Computed values

transition-state theory on r2SCAN+rVV10 predicts that the reaction Hf(NEtMe)4 → HfC12H32N4(H)* (in which the surface's O-H bond parts, with what it took from the surface in brackets; Hf(NEtMe)4 = tetrakis(ethylmethylamido)hafnium) at a full inhibitor layer of (dimethylamino)trimethylsilane (bound by SiMe3(NMe2) + H* → SiC3H9* + C2H7N; 2.5 per nm²) on amorphous HfO2 with 6.7 OH per nm² (1.19 nm² cell, gas at 10 Pa) (remark: not checked against measurements; a product has no bond to the surface, and might desorb; an unconfirmed saddle; one patch of a glass that a learned potential made; the product can fall back, so it assumes a further step that takes 1 s; with estimated vibrations) has a common logarithm of the net per-site reaction rate in s⁻¹ at 150 °C, competition from other reactions ignored of -13.1, a common logarithm of the net per-site reaction rate in s⁻¹ at 250 °C, competition from other reactions ignored of -14.1 and a common logarithm of the net per-site reaction rate in s⁻¹ at 350 °C, competition from other reactions ignored of -14.8.